Calculated properties

formula  space group  system  functional  result
(10-11)-oriented Be2Ni3Si surface  P-3m1, no. 164  non-spin-polarized  r2SCAN+rVV10  surface energy γ 2.47 J m⁻²
AgAlSnS4  Imma  -  r2SCANh  calculated bandgap energy 1.47 eV